DFT results

Within r2SCAN+rVV10, a free-standing (100) film of 6 cation layers cut from polar orthorhombic (Pca21) Hf0.5Zr0.5O2 (polar axis c, Hf and Zr in alternate planes, 1×2 cell, bare, doped with 2 Lu for Hf and 1 O vacancy per 51 Å² cell, dopants in the outermost cation layer at the face with the lower vacuum level before doping) (remark: not checked against measurements; the doped film is only metastable) is found to have a mean effective coordination number of Lu of 4.25, a mean bond length of Lu of 2.079 Å, a mean Bader charge of Lu of 2.05 e, a shortest distance from Lu to Lu of 3.74 Å, a shortest distance from Lu to O vacancy of 2.32 Å and a mean change in the bond vectors far from the dopants of 0.01 Å.